## protolytic ligand substitution of TaI₅(g) with HN(CH₃)₂(g) that produces Ta(N(CH₃)₂)I4(g) and releases HI(g)
PW6B95-D3(BJ)//ωB97X-D3(BJ) results
remark: the same calculation in ωB97M-V missed its lab check on activation energies; part of the path wasn't followed, so the barrier may be higher
enthalpy of the singlet transition state for step 1 of 2 relative to the separated reactants at 298 K: 18.3 kJ mol⁻¹